pseudomorphic Al0.25Ga0.75N on GaN(0001), Ga atom (bonded to 3 N at 1.93 to 1.94 Å; 2.0 Å from the defect's centre; 3.6 Å into the GaN from the interface at the Ga face (0001) of GaN) at an N vacancy (charge +1; 4.2 Å into the GaN from the interface at the Ga face (0001) of GaN) in a stack by HSE06 ΔSCF (remark: atoms' shifts narrowly missed their lab check; one small model of the interface; the alloy is an ordered stand-in) → core-level Ga 2p binding-energy shift (relative to the mean line inside the GaN without the defect) 0.63 eV
Si–O bond cleavage in SiF3-OAl(OH)2(H2O) (aluminum silicate cluster model) by OH⁻ in aqueous solution, 3 added explicit waters, c(etchant) = 1 mol/L, along the associative path by r²SCAN-D4/SMD//B3LYP-D4 (remark: this method missed its lab check; includes the metal's uptake of water; the metal may hold too few waters; forms with a further bridge, which can be much lower, were left out) → Gibbs energy of the third intermediate relative to the separated reactants (adduct, 25 °C) -74.1 kJ/mol, Gibbs energy of the product complex relative to the separated reactants (25 °C) -66.0 kJ/mol
HCOOH* → HCO* + OH* on CH2CHCH2-precovered Mo(321) (2.7 CH2CHCH2/nm²), supercell area of 1.11 nm² by r²SCAN+rVV10//rev-vdW-DF2 (remark: the same calculation in rev-vdW-DF2 missed its lab check on clean surfaces' barriers; any barrier to entering the layer is left out) → energy of the transition state relative to the gas-phase reactant -1.59 eV
Si (Fd-3m), Si-site Nb at a full 60° dislocation, Burgers vector 1/2⟨110⟩, line along ⟨110⟩, glide plane (111), core structure: glide set, with a 5/7 ring and its core atoms paired along the line, one defect per 15.4 Å of line by HSE06 on r²SCAN geometries (remark: not checked against measurements) → most stable charge state (at the core, Fermi level at mid-gap) 1 e, most stable charge state (in the bulk, Fermi level at mid-gap) 0.00 e, transition level above the bulk valence band (+1/0, at the core) 0.59 eV, transition level above the bulk valence band (+1/0, in the bulk) 0.40 eV, transition level above the bulk valence band (0/-1, in the bulk) 0.66 eV